DFT results

We ran r2SCAN meta-GGA on the (11-20) surface of Ti3Se4 (P63/m) and found that its work function is 4.59 eV.